Calculated properties

compound  system  theory  remark  result
baddeleyite-type hafnia  substitutional iron on the hafnium site, total spin moment of 5 μB in the -1 charge state and 4 μB in the -2 charge state  DD-r2SCAN  such barriers missed their lab check, and real ones can be far lower  electron capture barrier from Marcus theory (initial charge state -1) 0.55 eV
c-silicon  pair made of substitutional tin and substitutional platinum, total spin moment of 1 μB in the +1 charge state and 0 μB in the 0 charge state  HISS  the spin is unsure; such barriers missed their lab check, and real ones can be far lower  electron capture barrier from Marcus theory (initial charge state +1) 0.90 eV; nonradiative hole capture barrier in the Marcus approximation, charge state 0 before capture 0.12 eV